* Sr2TaO3N (space group Immm): a calculation of effective masses (r²SCAN on HSE06's structure, without spin-orbit coupling) hole mass in the heaviest direction 14.56 mₑ, holes' distance to the next band at their edge 0.99 eV, electrons' least distance to the next band, among the states near their edge 1.07 eV, holes' least distance to the next band, among the states near their edge 0.91 eV, distance from the electrons' edge to the other spin's 0.00 eV, distance from the holes' edge to the other spin's 0.00 eV
* SrCaGaSbO6 (space group R3): r2SCAN hole mass in the heaviest direction 2.00 mₑ, holes' distance to the next band at their edge 0.76 eV, electrons' least distance to the next band, among the states near their edge 3.63 eV, holes' least distance to the next band, among the states near their edge 0.33 eV
* In3VSe4 (space group I-43m): PBE hole mass in the heaviest direction 1.62 mₑ, density-of-states mass of the holes 5.17 mₑ, holes' distance to the next band at their edge 0.32 eV, holes' least distance to the next band, among the states near their edge 0.08 eV, complexity factor of the electrons 5.2
* Pb3O4 (space group Pbam): r2SCAN hole mass in the heaviest direction 0.91 mₑ, holes' distance to the next band at their edge 0.77 eV
* TlAsO3 (space group R-3): r²SCAN+rVV10 hole mass in the heaviest direction 0.90 mₑ, holes' distance to the next band at their edge 1.98 eV, electrons' least distance to the next band, among the states near their edge 1.14 eV, holes' least distance to the next band, among the states near their edge 1.83 eV
* ZnBeTe2 (space group I-42d): r2SCAN hole mass in the heaviest direction 0.48 mₑ, holes' distance to the next band at their edge 0.01 eV, complexity factor of the electrons 2.7
* BaCd2P2 (space group P-3m1): r²SCAN+rVV10 hole mass in the heaviest direction 0.69 mₑ, holes' distance to the next band at their edge 0.00 eV, electrons' least distance to the next band, among the states near their edge 0.04 eV, holes' least distance to the next band, among the states near their edge 0.00 eV, mean mass of the heavier carrier 0.41 mₑ
* ZnSc2S4 (space group Fd-3m): r2SCAN hole mass in the heaviest direction 0.79 mₑ, holes' distance to the next band at their edge 0.00 eV, electrons' least distance to the next band, among the states near their edge 0.88 eV, holes' least distance to the next band, among the states near their edge 0.00 eV
* SnO (space group Iba2): r2SCAN hole mass in the heaviest direction 2.19 mₑ, holes' distance to the next band at their edge 0.59 eV, electrons' least distance to the next band, among the states near their edge 0.94 eV, holes' least distance to the next band, among the states near their edge 0.53 eV, electron mass in the lightest direction within the layers in r2SCAN 0.28 mₑ, ratio of the heaviest to the lightest electron mass within the layers in r2SCAN 7.8
* Si2ON2 (space group Cc): r2SCAN hole mass in the heaviest direction 2.27 mₑ, holes' distance to the next band at their edge 0.70 eV, electrons' least distance to the next band, among the states near their edge 0.86 eV, holes' least distance to the next band, among the states near their edge 0.30 eV
* PbCuAsO4 (space group P-1): r2SCAN hole mass in the heaviest direction 30.08 mₑ, holes' distance to the next band at their edge 0.58 eV, least vertical distance from the electrons' band to the next, near its edge 1.02 eV, holes' least distance to the next band, among the states near their edge 0.41 eV
* Ga2GeS4 (space group P-3m1): r²SCAN+rVV10 hole mass in the heaviest direction 6.20 mₑ, holes' distance to the next band at their edge 1.64 eV, electrons' least distance to the next band, among the states near their edge 0.22 eV, holes' least distance to the next band, among the states near their edge 1.10 eV, mean electron mass within the layers 0.31 mₑ
* In2O2(CN2) (space group P-3m1): r2SCAN hole mass in the heaviest direction 3.38 mₑ, holes' distance to the next band at their edge 0.98 eV, least vertical distance from the electrons' band to the next, near its edge 2.25 eV, holes' least distance to the next band, among the states near their edge 0.07 eV
* SrPdCl6 (space group F-43m): r²SCAN+rVV10 hole mass in the heaviest direction 1.74 mₑ, holes' distance to the next band at their edge 0.00 eV, electrons' least distance to the next band, among the states near their edge 1.13 eV, holes' least distance to the next band, among the states near their edge 0.00 eV, greatest mass of either carrier in any direction 1.74 mₑ, greater of the two carriers' density-of-states masses 6.56 mₑ
* beta-SrCN2: r2SCAN hole mass in the heaviest direction 1.917 mₑ, holes' distance to the next band at their edge 0.00 eV
* Tl3AsO4 (space group P63): r2SCAN hole mass in the heaviest direction 2.39 mₑ, holes' distance to the next band at their edge 0.23 eV, electrons' least distance to the next band, among the states near their edge 0.65 eV, holes' least distance to the next band, among the states near their edge 0.01 eV
* Tl2MnTcCl6 (space group C2/m): r²SCAN+rVV10 hole mass in the heaviest direction 6.87 mₑ, holes' distance to the next band at their edge 0.19 eV, electrons' least distance to the next band, among the states near their edge 0.15 eV, holes' least distance to the next band, among the states near their edge 0.06 eV
* CaIn2Te3I2 (space group P3m1): r²SCAN+rVV10 (remark: or more) hole mass in the heaviest direction 50 mₑ
* Ga2PSCl (space group Pmn21): r²SCAN+D4 (remark: or more) hole mass in the heaviest direction 50 mₑ
* chalcopyrite ZnSiAs2 (space group I-42d): r²SCAN+rVV10 hole mass in the heaviest direction 0.39 mₑ, holes' distance to the next band at their edge 0.13 eV, electrons' least distance to the next band, among the states near their edge 0.16 eV, holes' least distance to the next band, among the states near their edge 0.06 eV
* Na3SbSe3 (space group P213): r2SCAN hole mass in the heaviest direction 5.60 mₑ, holes' distance to the next band at their edge 0.05 eV, electrons' least distance to the next band, among the states near their edge 0.00 eV, holes' least distance to the next band, among the states near their edge 0.00 eV, distance from the electrons' edge to the other spin's 0.00 eV, distance from the holes' edge to the other spin's 0.00 eV
* Hg3AsSe4Br (space group P63mc): r²SCAN+rVV10 hole mass in the heaviest direction 6.92 mₑ, holes' distance to the next band at their edge 0.66 eV, electrons' least distance to the next band, among the states near their edge 0.21 eV, holes' least distance to the next band, among the states near their edge 0.24 eV, distance from the electrons' edge to the other spin's 0.00 eV, distance from the holes' edge to the other spin's 0.00 eV
* Ba2BiNbO6 (space group Fm-3m): r2SCAN hole mass in the heaviest direction 0.37 mₑ, holes' distance to the next band at their edge 1.94 eV, electrons' least distance to the next band, among the states near their edge 0.11 eV, holes' least distance to the next band, among the states near their edge 1.80 eV
* CaLu2Te2Br4 (space group C2/m): r²SCAN+rVV10 hole mass in the heaviest direction 21.51 mₑ, holes' distance to the next band at their edge 0.57 eV, electrons' least distance to the next band, among the states near their edge 0.34 eV, holes' least distance to the next band, among the states near their edge 0.36 eV, hole mass in the lightest direction within the layers 0.24 mₑ, ratio of the heaviest to the lightest hole mass within the layers 9.9
* TlCl (space group Pm-3m): r2SCAN hole mass in the heaviest direction 0.502 mₑ, holes' distance to the next band at their edge 1.18 eV, mean mass of the heavier carrier 0.50 mₑ, ratio of the heavier carrier's mean mass to the lighter one's 1.93 [experimental value: hole mass 0.58 m_e (CsCl structure, along parallel, polaron mass, X point)]
* PbSnS3 (space group Pnma): r²SCAN+rVV10 hole mass in the heaviest direction 2.17 mₑ, holes' distance to the next band at their edge 0.37 eV, electrons' least distance to the next band, among the states near their edge 0.00 eV, holes' least distance to the next band, among the states near their edge 0.00 eV, distance from the electrons' edge to the other spin's 0.00 eV, distance from the holes' edge to the other spin's 0.00 eV
* ZnBe2I4Br2 (space group P-4n2): r²SCAN+rVV10 hole mass in the heaviest direction 14.21 mₑ, holes' distance to the next band at their edge 0.00 eV, electrons' least distance to the next band, among the states near their edge 0.28 eV, holes' least distance to the next band, among the states near their edge 0.00 eV, distance from the electrons' edge to the other spin's 0.00 eV, distance from the holes' edge to the other spin's 0.00 eV
* ZnO2 (space group Pa-3): r2SCAN hole mass in the heaviest direction 1.24 mₑ, holes' distance to the next band at their edge 0.00 eV, electrons' least distance to the next band, among the states near their edge 0.36 eV, holes' least distance to the next band, among the states near their edge 0.00 eV
* NbS3-I (space group P-1): r²SCAN+rVV10 hole mass in the heaviest direction 10.52 mₑ, holes' distance to the next band at their edge 0.61 eV, electrons' least distance to the next band, among the states near their edge 0.03 eV, least vertical distance from the holes' band to the next, near its edge 0.04 eV
* MgMn2As2 (space group P-3m1): r²SCAN+rVV10 hole mass in the heaviest direction 1.72 mₑ, holes' distance to the next band at their edge 0.19 eV, electrons' least distance to the next band, among the states near their edge 0.09 eV, holes' least distance to the next band, among the states near their edge 0.09 eV
* Cs3TlCl4 (space group Pm-3m): r2SCAN hole mass in the heaviest direction 0.808 mₑ, holes' distance to the next band at their edge 0.92 eV, mean mass of the heavier carrier 0.85 mₑ, ratio of the heavier carrier's mean mass to the lighter one's 1.05
* SrCu2GeSe4 (space group Ama2): r2SCAN hole mass in the heaviest direction 3.904 mₑ, holes' distance to the next band at their edge 0.42 eV